{"formula": "exit-channel complex of the gas-phase Ti(CH₃)Br₃ + Al(CH₃)₃ → Ti(CH₃)₂Br₂ + Al(CH₃)₂Br ligand exchange", "case": "singlet state", "xc": "ωB97X-D3(BJ)", "Ti–Br distance (bond broken in the reaction) [Å]": 2.63, "MBO of the Ti–Br bond that breaks in the reaction": 0.58, "Al–C distance (bond broken in the reaction) [Å]": 4.29, "MBO of the Al–C bond that breaks in the reaction": 0.00, "Ti–C distance (bond formed in the reaction) [Å]": 2.03, "MBO(Ti–C) for the bond formed during the reaction": 1.22}
{"formula": "gas-phase reaction Ti(OH)₃Br + H₂O → Ti(OH)₄ + HBr", "xc": "ωB97X-D3(BJ)", "r(Ti–Br) of the reacting bond in the first reactant [Å]": 2.38, "Mayer bond index for the Ti-Br bond that reacts in the first reactant": 0.98, "atomic charge of Ti in the first reactant from Hirshfeld population analysis [e]": 0.61, "H–O bond length (reacting bond, second reactant) [Å]": 0.96, "Mayer's bond order for the reacting hydrogen-oxygen bond in the second-listed reactant": 1.00}
{"formula": "the transition state of the gas-phase protolysis Ti(CH3O)2Br2 + CH3OH → Ti(CH3O)3Br + HBr", "case": "singlet path", "xc": "ωB97X-D3(BJ)", "r_Ti–Br (breaking bond) [Å]": 3.54, "Mayer bond index of the breaking Ti···Br bond": 0.15, "r_H–O (breaking bond) [Å]": 1.23, "Mayer bond index of the breaking H···O bond": 0.39, "forming Ti–O bond length [Å]": 1.91, "Mayer bond order of the incipient Ti···O bond": 0.69}